According to HSE, the (Ga_Si + V_Si) complex in diamond cubic Si (space group Fd-3m) (charge 0, spin 1/2, about Cs symmetry, nucleus: Si with 4 Si at 2.36 Å, 3.83 Å from the atom with the most spin) (remark: the isotropic part lacks core polarization) has a ²⁹Si isotropic hf coupling (Axx + Ayy + Azz)/3 of -25.2 MHz and an axial component b of the ²⁹Si hyperfine tensor (A∥ = a + 2b) of -4.28 MHz.